DFT results

When an O atom (bonded to 3 In and 1 Zn; 2.93 Å from the defect) at an O vacancy holding one H (charge +1; as H on metal; the missing O was bonded to 2 In and 1 Ga; nearest metals Ga at 1.8 Å, In at 2.3 Å, In at 2.7 Å, Zn at 3.2 Å and In at 3.5 Å) in amorphous InGaZnO4 of low density (4.75 g/cm³) is calculated with HSE06 on r2SCAN geometries (remark: such values missed their lab check; a learned potential made the glass), the ¹⁷O quadrupole coupling C_Q (eQV_zz/h) is 2.36 MHz.